DFT results

Calculations on Al replacing Hf in the TiN(001)/m-HfO2(010)/TiN(001) stack with 7.5 additional O per square nanometre (N = 9.4×10¹³ cm⁻², m-HfO2 site coordinated to 7 O, 10.8 Å from the electrode's outermost plane at interface 2) with r2SCAN (remark: one site in one model; not checked against measurements) yield a formation enthalpy at the electrode's Fermi energy, relative to fcc Al and hcp Hf metals of 2.94 eV. With r2SCAN, we obtain for a Ti vacancy in a stack of orthorhombic Hf0.5Zr0.5O2 between TiN(111) electrodes with 5.6 more O per nm² (interface 1, electrode-side interfacial plane, coordination 3 N + 3 O, 6.3×10^13 cm^-2) (remark: one site in one model; not checked against measurements) a formation energy at the electrode's Fermi level (against hcp Ti) of 1.34 eV. With HSE06, we obtain for oxygen vacancy in TiN(001)/a-ZrO2/TiN(001) stack with 5.2 extra O atoms per nm² (interface 2, a-ZrO2 side, 3.9 Å from the electrode's surface plane, site bonded to 3 Zr, 8.6×10¹³ /cm²) (remark: one site in one model; the defect moves or rebonds away from this site; includes another atom's leaving its site; includes a wider rearrangement of the stack; not checked against measurements) a formation energy at the Fermi energy of the electrode, using the O2 molecule as the chemical potential reference of 3.23 eV, a gettering energy of this site's O into the electrode on an inner N site, the N moving towards the interface or into it (negative if exothermic) of 3.06 eV, a ΔE_scav for O from this site into a N vacancy already present in the electrode (< 0 favourable) of -1.11 eV and a segregation energy of this site's O to the nearer interface (negative = segregation favored) of 2.00 eV.